DFT results

unsupported 6-cation-layer (001) slab cleaved from ferroelectric o-ZrO2 (Pca21), polar axis c, with 1 × (O²⁻ added on the positive face and O²⁻ taken off on the negative face) per 27 Å² cell, faces named by its polarization as cut | PBEsol on r²SCAN+rVV10 geometries (remark: not checked against measurements; the film left that phase as it relaxed, and what it became depends on the search; rough, as the bare film leaves this phase) | energy change from the bare film (per pair of charges put on the faces, negative if favorable): -0.112 eV